DFT-r2SCAN predicts that an O atom (bonded to 2 In and 1 Ga; 2.60 Å from the defect) at an O vacancy holding two H (charge 0; as two H on metals; the missing O was bonded to 3 In and 1 Zn; nearest metals Zn at 1.9 Å, In at 2.2 Å, In at 2.2 Å, In at 2.3 Å and Ga at 3.1 Å) in amorphous InGaZnO4 (cooled at 3 K/ps) (remark: such values missed their lab check; a learned potential made the glass) has a quadrupole coupling C_Q of ¹⁷O of 4.97 MHz and a field-gradient asymmetry η of 0.46.